DFT-PBEsol run on Ag₃VTe₄ (space group P-43m, #215) (remark: doubtful) finished: electron effective mass m* = 2.77 m_0
LAK run on CaSr₅As₄ (space group P-3m1, #164) finished: electron effective mass m* = 0.55 m_0
DFT-r2SCAN run on AgFe₂IO₆ (space group R3, #146) (remark: doubtful: two programs disagree under PBEsol) finished: electron effective mass m* = 8.11 m_0
TASK run on Ga₄CO₄ (space group I-4, #82) finished: electron effective mass m* = 0.29 m_0
r2SCAN+SOC run on Ba₃Zn₃SbAs₂H₃ (space group R3, #146) finished: electron effective mass m* = 0.19 m_0
DFT-r2SCAN run on K₂NaLiCu₄Se₄ (space group C2/m, #12) finished: electron effective mass m* = 0.12 m_0
TASK run on chalcopyrite lithium gallium selenide finished: electron effective mass m* = 0.44 m_0
DFT-HSE06 run on In3GaP3Sb (space group R3m) finished: electron effective mass m* = 0.07 m_0